Calculated properties

We ran DFT-HSE06 on ordered Ge2.5Si0.5N4 (space group F-43m) ((111) biaxial strain, ε = +0.75%) and found that its calculated Eg is 3.18 eV.

We ran DFT-HSE06 on WCu2 (space group I4/mmm) (on the lattice of TaCu2) and found that its calculated Eg is 0.00 eV.